Calculated properties

According to r²SCAN+U+rVV10 shifted to the HSE06 gap, Cs₂WSCl₅ in No. 107 has a calculated absorption onset relative to the band gap of 0.52 eV, a direct optical absorption onset E_onset at 10 μm⁻¹ of 2.99 eV, a direct absorption coefficient at 589 nm of 0.00 per μm and an ideal solar cell efficiency η (thickness L = 0.5 μm, direct absorption) of 9.6 %. At the r²SCAN shifted to the HSE06 gap with spin–orbit coupling level, AgTlAt₂ in No. 140 shows a calculated absorption onset relative to the band gap of 0.12 eV, a direct optical absorption onset E_onset at 10 μm⁻¹ of 2.01 eV, a direct absorption coefficient at 589 nm of 11 per μm and an ideal solar cell efficiency η (thickness L = 0.5 μm, direct absorption) of 28.9 %.